Simulation summary

the intermediate in the aqueous cleavage of the Al-As bond of Al(OH)2(H2O)-AsH2 (a cluster model of AlAs) by OH⁻, 3 further explicit waters, etchant at 1 mol/L, hydrolysis; at this point: with the bond broken and no new group other than water on the metal by ωB97M-V/SMD//B3LYP-D4 -> Wiberg bond index of the Al–As bond to the leaving group 0.03, intrinsic atomic orbital partial charge on the central aluminum atom 1.54 e, intrinsic atomic orbital (IAO) charge of the departing arsenic -0.65 e
second transition state in the aqueous oxidation of the Al-As bond of AlCl2(H2O)-AsH2 (a cluster model of AlAs) by H2O2, 3 further explicit waters, etchant at 1 mol/L, multistep oxidation; at this point: Al-O forms by ωB97M-V/SMD//B3LYP-D4 -> Wiberg bond index of the Al–As bond to the leaving group 0.53, intrinsic atomic orbital partial charge on the central aluminum atom 1.07 e, intrinsic atomic orbital (IAO) charge of the departing arsenic 0.31 e, Wiberg index for the partially formed Al-O bond 0.09